{"formula": "Co12PdRu3", "sg": "P-6m2, #187", "xc": "MACE-MPA-0 (machine-learned potential)", "ΔHf [eV atom⁻¹]": 0.13}
{"formula": "AgTeO3", "sg": "P21/m, #11", "xc": "DFT-PBEsol", "G_VRH [GPa]": 34.74, "VRH Young's modulus [GPa]": 90.93, "νH": 0.309, "aggregate compressional wave velocity VP [km/s]": 4.256, "shear sound speed (polycrystalline) [km/s]": 2.239, "elastic Debye temperature θD [K]": 312.4}
{"formula": "Hf2VIn", "sg": "P4/mmm, #123", "case": "ε_biax = -0.5% in the (001) plane", "xc": "DFT-r2SCAN", "optical reflectance for 589 nm light [%]": 49.07, "refractive index at 589 nm": 4.218, "imaginary part of the refractive index at 589 nm": 2.429, "refractive index at 193 nm": 1.076, "imaginary part of the refractive index at 193 nm": 2.086}
{"formula": "ordered SnSe0.25S0.75Te", "sg": "Cm, #8", "xc": "r2SCAN+D3(BJ)", "near-Fermi-level density of states (DOS, window half-width ≈ 0.4 eV) [states/eV per atom]": 0.174}
{"formula": "HfMoW2Si4", "sg": "Pmmm, #47", "xc": "PET-OMat-S (machine-learned potential)", "ΔHf [eV atom⁻¹]": -0.03}
{"formula": "FeCoMnNi", "sg": "P2/m", "xc": "SevenNet-l3i5 (machine-learned potential)", "remark": "not the ground state", "K0 [GPa]": 170}
{"formula": "FeCl3", "case": "isolated sheet", "xc": "DFT-r2SCAN", "remark": "not the ground state", "largest on-site spin moment [μ_B]": 3.993}
{"formula": "C2HgN2S2", "sg": "C2/m, #12", "xc": "DFT (LDA)", "electron effective mass m* [mₑ]": 0.80}
{"formula": "Ca2CrP3", "sg": "P-1, #2", "case": "ε_biax = -1% in the (001) plane", "xc": "SCAN+rVV10", "near-Fermi-level density of states (DOS, window half-width ≈ 0.4 eV) [states/eV per atom]": 0.387}
{"formula": "C5Cl3MnO5Sn", "sg": "P21/c", "xc": "DFT-HSE06", "remark": "doubtful", "harmonic mean of the directional hole effective masses [mₑ]": 6.831}
{"formula": "BaCaRh2O8", "sg": "C2", "xc": "DFT-r2SCAN", "atomic volume [Å³/atom]": 15.3}
{"formula": "LaZn2In", "sg": "Fm-3m, #225", "xc": "OFR2", "remark": "doubtful: it includes the strain energy of another functional's geometry", "ΔE relative to Cmcm [meV atom⁻¹]": 92.80}
{"formula": "Sr2TiMoO6", "sg": "Fm-3m", "xc": "DFT-r2SCAN", "mass density [g cm⁻³]": 5.637, "average nearest-neighbor distance [Å]": 2.132, "lattice constant a [Å]": 7.879, "mean Mo-site bond distance (CN = 6) [Å]": 1.972}
{"formula": "CdZrSi2O7", "sg": "C2, #5", "case": "-4.5% axial strain in the [100] direction", "xc": "DFT-HSE06", "electron effective mass m* [mₑ]": 0.55}
{"formula": "BaGe3Te4", "sg": "Pm, #6", "xc": "DFT-HSE06", "lattice constant a [Å]": 4.586, "b [Å]": 4.305, "lattice parameter c [Å]": 13.03, "mass density [g cm⁻³]": 5.630, "average nearest-neighbor distance [Å]": 2.819, "conventional-cell β [degrees]": 97.06}
{"formula": "Na2ZnSnSe4", "sg": "I-42m", "xc": "GW (G0W0 from r2SCAN)", "theoretical smallest direct gap [eV]": 3.061}